First-principles data

crystal; space group; system; method; remark; result
cleavage of the Ge–Ge bond in the Ge cluster model GeF3-GeH3 by aqueous HF2⁻; -; explicit solvation by 3 further H2O, 1 mol dm⁻³ etchant, by an associative mechanism; LC-ωPBE-D3(BJ)/SMD//B3LYP-D4; this method missed its lab check; "Gibbs free energy of association of the separated reactants into the reactant complex at 25 °C 32.6 kJ/mol; ΔG(INT1, adduct) at 25 °C relative to separated reactants 5.0 kJ/mol; G_rel of the second TS (H transfer and Ge–F bond formation, 25 °C, zero at the isolated reactants) 20.7 kJ/mol; G(INT2, adduct) − G(separated reactants) at 25 °C 19.4 kJ/mol; Gibbs energy of the third transition state relative to the separated reactants (Ge-Ge breaks, 25 °C) 146.8 kJ/mol; G_rel of intermediate 3 (bond cleaved, new substituent on the central atom, 25 °C, zero at isolated reactants) 129.3 kJ/mol"
gaseous CH2CHCH2CH2; -; -; ωB97M-V//ωB97X-D3(BJ); not checked against measurements; adiabatic electron affinity EA_ad 0.13 eV
I atom transfer from adsorbed SiFI to the Si-terminated (112) surface of tetragonal MoSi2, leaving SiF*; -; -; RPBE//rev-vdW-DF2; -; activation energy from the adsorbed reactant 0.08 eV
methylated a-SiO2 (SiOCH model) with 2.8 Si-CH3 and 1.4 OH per nm²; -; reaction Mo(cht)(CO)3 → Mo(cht)(CO)2* + CO (Mo(cht)(CO)3 = tricarbonyl(cycloheptatriene)molybdenum), lateral cell area: 1.45 nm²; rev-vdW-DF2//r²SCAN+rVV10; "not checked against measurements; one patch of a glass that a learned potential made; the slab may have a lower form"; "energy of the adsorbed products relative to the separated reactants 0.94 eV; reaction energy including product desorption, relative to the separated reactants 1.08 eV; product desorption energy 0.14 eV"
indium phosphide; -; C(i) center; r²SCAN+rVV10; this charge state isn't settled; "carbon Bader net charge at a total defect charge of +2 -1.54 e; carbon Bader net charge at a total defect charge of 0 -1.56 e"
OH-terminated 4H-SiC(0001) (one OH per surface Si atom); -; "band of the Si-O stretch of OH bonded to Si (mixed with the motion of the slab's own bonds; the higher in wavenumber of 2 such; one mode per cell), lateral cell size 1.0 nm²"; r²SCAN+rVV10; an idealized termination; "harmonic normal-mode frequency 948 1/cm; harmonic frequency ω of the deuterated analog (D for H) 945 1/cm"
dissociation of adsorbed CCHC into CCC* and H* on Al-terminated Al3Ti(110); -; -; RPBE//rev-vdW-DF2; not checked against measurements; reaction energy with each species adsorbed separately 0.00 eV
gaseous WOBr4; -; name: tetrabromooxotungsten; CCSD(T)//ωB97X-D3(BJ); not checked against measurements; "vertical IP 9.88 eV; adiabatic ionization energy (rearranged cation) 9.38 eV; EA_v 3.64 eV; adiabatic electron affinity EA_ad 3.87 eV; vertical detachment energy of the anion 3.93 eV"
copper; Fm-3m, cubic; brittle cleavage along a (111) sheet of Fe solutes occupying Cu lattice sites, Γ_Fe = 4.52 nm⁻² (1 per 4 primitive 2D cells), cell charge q = 0, cut between atomic planes spaced by 2.06 Å, post-cleavage state with Fe on the geometry-optimized surface; r2SCAN; -; "Bader charge on Fe 0.37 e; nearest Fe–Cu separation 2.527 Å; vertical position of Fe with respect to the outermost host atom (positive outward) 0.03 Å; Fe site moment, m(Fe) 3.03 Bohr magnetons"
gas-phase dissociative electron attachment e⁻ + WOF4(OMe2) → WF4(OMe2)⁻ (as loosely held pieces) + O; -; -; r²SCAN-D4//ωB97X-D3(BJ); not checked against measurements; reaction threshold energy from thermochemistry at 0 K 6.23 eV
gallium nitride; -; Au(i) center, optimal growth conditions for doping, Au at -0.17 eV on a chemical-potential scale where the pure element is 0; r²SCAN with HSE06 band edges; "a lower state may be missing; not checked against measurements"; "formation energy at the VBM for charge state +2 5.92 eV; formation energy at the VBM for charge state +1 5.52 eV; formation energy at the VBM for charge state 0 8.56 eV; formation energy at the VBM for charge state -1 12.20 eV; energy of defect formation with the Fermi level at the gap centre 7.13 eV"
Σ13 (31-40)[0001] symmetric tilt grain boundary in hcp Zr; -; -; PBEsol; "not checked against measurements; the work of separation may be too high; may not be converged; may depend on the cell's size; the boundary is a wide layer"; W_sep (work of separation) 3.48 J m-2
amorphous Si3N4 with surface densities of 4.3 NH2 and 4.3 NH per nm²; -; "reaction N-H* + Ti(NMe2)4 → N-Ti(NMe2)3* + HNMe2 (Ti(NMe2)4 = tetrakis(dimethylamido)titanium) at a full inhibitor layer of acetic acid (bound by AcOH + NH2* → C2H3O2* + NH3; 4.3 per nm²), less one molecule per cell,, lateral cell area 1.16 nm², under 10 Pa of gas"; transition-state theory on r²SCAN+rVV10; "not checked against measurements; from a constrained structure, not a true saddle; its edge-sharing tetrahedra may be unusually reactive; one patch of a glass that a learned potential made; the slab has a lower form; with estimated vibrations"; "base-10 logarithm of the per-site net rate in s⁻¹ at 150 °C, assuming no competing reactions -5.1; base-10 logarithm of the per-site net rate in s⁻¹ at 250 °C, assuming no competing reactions -4.9; base-10 logarithm of the per-site net rate in s⁻¹ at 350 °C, assuming no competing reactions -4.7"
bimolecular surface reaction of Al(CH3)3 and RhF6 adsorbates to Al(CH3)3F and RhF5 adsorbates on the (111) face of rhodium; -; -; harmonic transition-state theory on RPBE//rev-vdW-DF2; "a bond is so stretched that an adsorbate may be little more than its pieces; a pose with a barely broken bond is lower; only an estimate, as no saddle converged; further bonds break past the saddle"; log10 of the reverse reaction rate per site in s⁻¹ at unit coverages and 300 °C -1.0
chlorine–vanadium neutral-atom pair in isolation; -; μ < 0 if V is δ−, lowest-energy electronic solution found; scalar-relativistic r²SCAN; -; "electric dipole moment μ(r = 0.2 Å) -3.08 D; electric dipole moment μ(r = 0.25 Å) -1.53 D; electric dipole moment μ(r = 0.3 Å) -2.11 D; electric dipole moment μ(r = 0.35 Å) -2.09 D; electric dipole moment μ(r = 0.4 Å) 0.37 D; electric dipole moment μ(r = 0.45 Å) 4.43 D"
CH3C adlayer on the Si-terminated NiSi2(111) surface; -; simulation cell of 1.15 nm² in the surface plane; rev-vdW-DF2; "not checked against measurements; lies above a mixture of thinner and denser layers in rev-vdW-DF2"; "adlayer formation energy per adsorbate at 1.7/nm², with gaseous CH4 and H2 as reference states 2.48 eV; adlayer formation energy per adsorbate at 2.6/nm², with gaseous CH4 and H2 as reference states 2.41 eV"